DFT results

| Crystal | Symmetry | Theory | E_pl of the lowest plasmon mode (best-conducting or average polarization) [eV] |
|---|---|---|---|
| VFeAs2 | Pmc21, No. 26 | r²SCAN, for the best-conducting or the mean polarisation | 20.09 |